{"formula": "gallium zinc oxide (amorphous, 1 Ga per 5 Zn)", "case": "Ga atom (bonded to 4 O; 3.57 Å from the defect) at an O vacancy (charge 0; the missing O was bonded to 4 Zn; nearest metals Zn at 1.5 Å, Zn at 1.7 Å, Zn at 2.4 Å, Zn at 2.9 Å and Zn at 3.0 Å)", "xc": "LAK on r2SCAN geometries", "remark": "such values missed their lab check; a learned potential made the glass; includes a lasting rearrangement of the glass; the sign means little, as η is near 1", "gallium-71 quadrupolar coupling C_Q [MHz]": 14.8}
{"formula": "gallium zinc oxide (amorphous, 5 Ga per 1 Zn)", "case": "O atom (bonded to 2 Ga and 1 Zn; 3.60 Å from the defect) at an O vacancy (charge +2; the missing O was bonded to 3 Ga; nearest metals Ga at 1.9 Å, Ga at 2.8 Å, Ga at 2.9 Å, Ga at 3.1 Å and Ga at 3.6 Å)", "xc": "r2SCAN meta-GGA", "remark": "not checked against measurements; a learned potential made the glass; includes a lasting rearrangement of the glass; without the cell's charged background, about 0.2 eV higher per unit of positive charge; with the core hole its sign may differ", "initial-state oxygen 1s core-electron binding energy minus its mean value in the film without defects [eV]": -0.24, "O 1s binding energy shift in the initial-state approximation, relative to the same atom without the defect [eV]": -0.05}